PET-OMAD-S (machine-learned potential) predicts that the (100) surface of LaAg5Zn7 (C2) (13.7 Å film) has a surface energy of 1.11 J m-2.

HSE12s predicts that the (11-20) ZnSrLiF6 surface (#149) (thickness t = 10.3 Å) (remark: doubtful: it includes the strain energy of another functional's geometry) has a surface energy of 0.37 J m-2.

r2SCAN predicts that a neutral Mn vacancy (site 2 of 4) in Nb3Mn8Ir (P3m1) (36-atom cell) (remark: doubtful) has an electronic DOS in a window of about ±0.4 eV centered on the Fermi energy of 0.927 states/eV per atom, a spin polarization near EF of 13.19 %, a total spin moment per cell of 28.05 μB and a maximum atom-resolved spin moment of 2.840 μB.

PBEsol predicts that Ni5AgIn9 (P31m) has an electronic DOS in a window of about ±0.4 eV centered on the Fermi energy of 0.304 states/eV per atom, a Voigt–Reuss–Hill shear modulus of 49.51 GPa, a Hill-averaged Young's modulus of 128.3 GPa, a single-crystal elastic constant C11 of 162.3 GPa, a single-crystal elastic constant C12 of 84.93 GPa and a single-crystal elastic constant C13 of 59.71 GPa.